Simulation summary

With DFT (r2SCAN), we obtain for an H atom (neighbours In at 1.79 Å (which has 5 O); nearest O at 2.74 and 2.76 Å) at an O vacancy holding two H (charge 0; as two H on metals; the missing O was bonded to 2 In, 1 Ga and 1 Zn; nearest metals Ga at 1.8 Å, In at 2.2 Å, In at 2.3 Å, Zn at 2.3 Å and In at 3.6 Å) in a-InGaZnO₄ cooled at a rate of 270 × 10¹² K/s (remark: such values missed their lab check, which had only other elements; a learned potential made the glass) a ²H C_Q of 0.053 MHz and a quadrupolar asymmetry of 0.10.

With r2SCAN+rVV10, we obtain for polar o-ZrO₂ co-doped on the cation sublattice with Y (12.5%) and Mo (6.25%) (fully relaxed, one Zr₂₆Y₄Mo₂O₆₄ SQS, uniform shift-across (SA) switching path through Pbcm, O passing through the cation planes) (remark: this method missed its lab check; real films switch at far lower fields) an intrinsic coercive field from the maximum slope of the switching path, forward of 15.4 MV/cm and an intrinsic coercive field from the maximum slope of the switching path, backward of 15.6 MV/cm.

Calculations on a two-dimensional GeSe monolayer with the SnS-type lattice (at +1% biaxial strain, in a form with the polar displacement turned along the zigzag axis, on the polar form's lattice) with r2SCAN+rVV10 (remark: not checked against measurements) yield an energy relative to the polar phase of 573.54 meV per 4-atom cell.

Calculations on an O atom (bonded to 4 Zn at 1.89 to 1.98 Å) in amorphous Ga-Zn oxide (Ga:Zn = 1:5) (defect-free, quenched sample 2) with r2SCAN with semicore states (remark: such values missed their lab check; a learned potential made the glass) yield an oxygen-17 quadrupolar coupling C_Q of -1.62 MHz.

Calculations on N adatom overlayer on Ru(10-15) (in-plane cell area 1.35 nm²) with RPBE//rev-vdW-DF2 (remark: the surface itself rearranges; lies above a mixture of thinner and denser layers in rev-vdW-DF2) yield an average formation energy per adsorbate at a coverage of 17.7 nm⁻², relative to gas-phase N₂ of 0.58 eV.

With DFT (PBEsol), we obtain for the Al vacancy on Al-terminated D023 Al3Zr(101) (ideal bulk truncation, energetically most favorable termination) (remark: not checked against measurements) an E_f^eff at 300 °C (relative to stoichiometric bulk) of 0.43 eV.

With rev-vdW-DF2//r2SCAN+rVV10, we obtain for the reaction Al* + F* + HCl(g) → AlCl* + HF(g) at the added Al atom (originally bonded to 5 F) on α-AlF₃(01-12) plus one AlF₃ unit (surface area of 1.92 nm² per cell) (remark: not checked against measurements) a ΔE_rxn for the ligand-uptake step of 0.32 eV.

With r2SCAN+rVV10, we obtain for the initially clean (10-10) surface of AlN after 2.2 N per nm² have each been replaced by 3 Br (surface area of 0.93 nm² per cell) (remark: from a provisional projection) a bond-averaged Br-Al ICOHP for added Br atoms with Al coordination number 2 of -4.15 eV and a ⟨ICOBI⟩(Br–Al), added Br, CN_Al = 2 of 0.54.

With scalar-relativistic Hartree-Fock, we obtain for the B–Bi pair (neutral atoms, isolated) (lowest-energy state found, with respect to the isolated atoms) (remark: not checked against measurements) an interatomic potential energy U(r) at r = 0.2 Å of 6618.9 eV, an interatomic potential energy U(r) at r = 0.25 Å of 4136.8 eV, an interatomic potential energy U(r) at r = 0.3 Å of 2734.2 eV, an interatomic potential energy U(r) at r = 0.35 Å of 1864.6 eV, an interatomic potential energy U(r) at r = 0.4 Å of 1315.6 eV and an interatomic potential energy U(r) at r = 0.45 Å of 958.2 eV.

With hybrid DFT (HSE06), we obtain for the C–C complex (C_O–C_O) in monoclinic hafnium oxide (charge +1, spin 1/2, on the O site with 3 Hf at a mean 2.08 Å and the O site with 3 Hf at a mean 2.08 Å, about C1 symmetry, nucleus: O with 4 Hf at 2.13 to 2.30 Å, 2.73 Å from the atom with the most spin) a p-orbital spin population in the atom's PAW sphere of 0.008 electrons.

Calculations on the reaction O-H* + Hf(MeCp)2Me2 → O-Hf(MeCp)Me2* + MeCpH (Hf(MeCp)2Me2 = dimethylbis(methylcyclopentadienyl)hafnium) on amorphous Al₂O₃ film surface with an areal OH density of 7.2/nm² (lateral cell area 2.22 nm², under 10 Pa of gas) with transition-state theory on r2SCAN+rVV10 (remark: this method missed its lab check on sticking probabilities; includes a surface proton's move; one patch of a glass that a learned potential made; the slab has a lower form; with estimated vibrations) yield a log10 of the prefactor of the reaction from the adsorbed state in s⁻¹ at 250 °C of 11.0 and a log10(k/s⁻¹) from the adsorbed state at 250 °C of 3.5.

With r2SCAN+rVV10, we obtain for one H2O molecule in hydrogenated amorphous silicon carbon nitride (SiCN:H) with 21 at.% H (model composition Si₄₆N₃₂C₂₆H₂₈) (in the ring of 9 Si, 4 C and 5 N forming one cell's limiting constriction, whose centre lies 1.68 Å from the nearest atom of the undistorted network, shortest contact 1.52 Å for H···N) (remark: not checked against measurements; the glass is a bond-switching model; for the intact gas, which may also react with the glass) an ETS − E_gas for permeation (TS: highest point of the easiest path through the glass, gas: free-gas reference state) of 0.62 eV, a percolation barrier for diffusion through the glass, measured from the deepest site of 1.38 eV and a zero-point energy correction to the permeation barrier of 0.09 eV.